First-principles data

ordered InP$_{0.5}$As$_{0.5}$ (Pmn2$_1$), substitutional Zn on the In site (ZnIn) (next to 4 As), 1/16 substitution
functional: r2SCAN
unit-cell edge length a: 4.228 angstrom
b lattice parameter: 16.99 angstrom
c: 5.937 angstrom
average of the 4 shortest interatomic distances from the doping site: 2.462 angstrom
relative change in mean atomic volume: -1.592 %